DFT results

ordered Sn1.5Ge0.5SiN4 (No. 6), (001) biaxial strain, ε∥ = -2.25%, ε⊥ = 0 by PBE -> mean NN distance 1.837 Å, shortest Sn–neighbor distance in the first coordination shell 1.976 Å, maximum first-shell Sn–neighbour separation r_max 2.084 Å